Calculated properties

| compound | space group | case | functional | remark | result |
|---|---|---|---|---|---|
| (100) face of bare copper | - | ordered monolayer of the phosphonic acid C6H2F5O3P (R-PO(OH)2 → RPO3H* + ½ H2, R = pentafluorophenyl) | r2SCAN+rVV10 on rev-vdW-DF2 geometries | not checked against measurements; a small difference, which magnifies errors | energy change per molecule added on taking the packing density from 2.63 to 3.16 per nm² (negative if energy is released) -2.9 eV; energy change per molecule added on taking the packing density from 3.16 to 3.94 per nm² (negative if energy is released) -3.0 eV |
| m-HfO₂ | - | Oᵢ–Hᵢ, μ_tot(q = 0) = 1 μB, μ_tot(q = -1) = 0 μB | HSE06 | one charge is never the lowest (negative U); such values missed their lab check | energy released on relaxing charge state 0 from the equilibrium geometry of charge state -1 to its own 1.43 eV; Huang–Rhys factor S for relaxation in charge state 0 from the geometry of charge state -1 42; effective mode energy in charge state 0, one-dimensional 0/-1 configuration coordinate 30 meV; energy released on relaxing charge state -1 from the equilibrium geometry of charge state 0 to its own 1.75 eV; Huang–Rhys factor S for relaxation in charge state -1 from the geometry of charge state 0 51; effective mode energy in charge state -1, one-dimensional 0/-1 configuration coordinate 31 meV |
| diamond cubic Si | Fd-3m | Au on Si's site next to Ga on Si's site, charge -1, spin 1/2, about Cs symmetry, nucleus: Si with 4 Si at 2.36 Å, 3.83 Å from the atom with the most spin, mean of 2 alike | DD-PBE0 on HSE06 geometries | - | spin density integrated over the atom's Voronoi cell 0.032 electrons |
| alpha-quartz SiO₂ | - | Hf_Si–B_Si, charge 0, spin 1/2, about C1 symmetry, nucleus: Si with 4 O at 1.60 to 1.61 Å, 4.26 Å from the atom with the most spin | r2SCAN on HSE06 geometries | - | spin density integrated over the atom's Voronoi cell 0.001 electrons |
| OH-terminated α-Al₂O₃(0001) with 15.3 bridging OH nm⁻² | - | band of the Al-O stretch of OH bonded to two Al (3 modes per cell) at the reacting site after the step O-H* + HfI4 → O-HfI3* + HI, 1.4 nm² surface cell | rev-vdW-DF2 | the product may have lower forms | mean bond distance of the stretching bonds 1.817 Å |
| gas-phase ligand exchange Mo(N(CH₃)₂)4 + Si₂H₆ → MoH(N(CH₃)₂)3 + CH₃N(CH₃)SiH₂SiH₃ | - | - | ωB97X-D3(BJ) | - | distance between the newly bonded Mo and H atoms in the first product 1.69 Å; Mayer bond order of the first product's new molybdenum–hydrogen bond 0.92; Hirshfeld charge q(Mo) in the first product 0.62 e; Si–N internuclear separation for the new bond in the second-listed product 1.72 Å; Mayer bond index for the Si-N bond formed in the second product 1.12; Hirshfeld partial charge on Si at the reaction center of the second product 0.26 e |